Computed values

InGeSe3 in P-31m, No. 162 / r2SCAN+rVV10 / absolute value of eQV_zz/h at the germanium nucleus: 32.6 MHz / maximum germanium nuclear quadrupole resonance (NQR) frequency: 5.43 MHz / zz component of the Se electric-field-gradient tensor in its principal axis system: 24.0 ×10²¹ V/m² / asymmetry parameter of the electric field gradient at Se: 0.02
Rb2CeNp2S6 in C2/m, 237Np Mössbauer spectrum / r2SCAN+rVV10 / δ_IS (Np, rel. to NpAl2): 14 mm/s
MnIn2TiO6 in R3, No. 146 / r2SCAN+U / Weiss temperature θ_W: 2.4 K
NbCuAuZn in P4mm, No. 99 / r²SCAN / volume-normalized absorption cross section of a small nanosphere in water (400–700 nm): 18 μm²/μm³ / volume-normalized absorption cross section of a small nanosphere in water (700–1350 nm): 4.3 μm²/μm³
Mg2HfNb3N6 in C2/m, No. 12 / r²SCAN / Hf 5d electron count per atom (filled states): 2.3 / occupied Hf 5d band center relative to the Fermi level: -4.76 eV / Nb 4d electron count per atom (filled states): 3.4 / occupied Nb 4d band center relative to the Fermi level: -3.97 eV / N 2p electron count per atom (filled states): 4.3 / occupied N 2p band center relative to the Fermi level: -4.79 eV
Cs3La3UTe8 in R-3m, No. 166 / r2SCAN+rVV10 / NN U–Te separation: 3.10 Å / NN La–Te separation: 3.22 Å / NN Cs–Te separation: 3.81 Å
BaMoF7 in P21/c, No. 14 / r2SCAN+U / electron effective mass for density of states calculations: 26 m0 / electron effective density of states (Nc) at 300 K: 3.4e+21 cm⁻³ / energy separation to the next conduction band of the same spin: 0.00 eV / separation between E_c↑ and E_c↓: 0.55 eV / valence-band hole effective mass: 45 m0 / effective hole mass for density of states calculations: 14 m0
C10H8Cl2F4Hg2O2 in P-1, No. 2 / r2SCAN+rVV10 / formation energy from the elements: -0.5 eV/atom